| formula | symmetry | system | method | remark | result |
|---|---|---|---|---|---|
| Ti3Fe2Pd | P4/mmm | (110) surface, 6.1 Å film | HSE06 | doubtful: it includes the strain energy of another functional's geometry | surface energy 2.55 J/m2 |
| Y8Ge3SbTe4 | R-3m | neutral Te-on-Ge antisite, 32-atom cell | HSE06 | - | density of states within about 0.4 eV of the Fermi level 0.234 states/eV per atom |
| orthorhombic Ti3WSi8 | C222 | In replacing Si (next to 9 Si, 4 Ti and 1 W), 1/16 substitution | r²SCAN | - | lattice constant a 8.269 Å; lattice constant b 8.592 Å; lattice constant c 4.791 Å; mean distance from the doped site to its 14 nearest neighbours 2.873 Å; change in volume per atom 3.154 % |
| bridgmanite (MgSiO3) | Pnma | Cu replacing Mg, 1/8 substitution | PBEsol | - | substitution energy 5.51 eV |
| FeNiGa2 | P4/mmm | - | HSEsol | - | density of states within about 0.4 eV of the Fermi level 0.183 states/eV per atom |
| monoclinic Co3PtNi2 | C2/m | - | r2SCAN+rVV10 | - | magnetic moment 1.25 μB/atom |
| tetragonal Mo3Cr(110) surface | P4/mmm | film thickness 4.3 Å | HISS | - | work function 4.60 eV |
| hexagonal Ru3Ni | P-6m2 | - | r²SCAN | - | lattice constant a 2.678 Å; lattice constant c 8.298 Å |